First-principles data

With r2SCAN, we obtain for Fe substituting for Ni (15-fold site) in Ni5B3 (Fmmm) (1 in 20) a density of states within about 0.4 eV of the Fermi level of 0.478 states/eV per atom, a spin polarisation near the Fermi level of -3.98 %, a net spin moment of the cell of 1.678 μB and a largest spin moment on one atom of 2.001 μB.